First-principles data

Mg_Ti–V_O defect dipole at a (100) 180° ferroelectric domain wall in tetragonal PbTiO3, a and b fixed to SrTiO3, charge state 0, defect sites at (0.5, 0.5, 0.5) and (0.5, 0.5, 0) in the non-polar parent cell, 65 Å² of wall per defect | LDA on r²SCAN+rVV10 geometries (remark: not checked against measurements; the defect partly reverses its neighbours) | domain-wall binding energy of the defect (positive = bound) 0.073 eV
Al-site vacancy defect within a 180° ferroelectric domain wall lying in the (21-30) plane of wurtzite AlN, kinked IDB*, kink spacing 2½ cells, migrating by kink motion, charge state -3, one defect per 123 Å² of wall | PBEsol on r²SCAN+rVV10 geometries (remark: not checked against measurements; the wall is held partway through a step, so it depends on the defects' spacing; uncorrected for its images' field, which can attract the wall) | domain-wall binding energy of the defect (positive = bound) 0.750 eV